Computed values

NiCdBi8 (space group C222, No. 21) / r2SCAN meta-GGA / calculated E_g: 0.00 eV
Cs2AuO4 (space group I4/mmm) / SevenNet-l3i5 (machine-learned potential) / lowest zone-centre optic mode frequency (negative when imaginary): -141.9 1/cm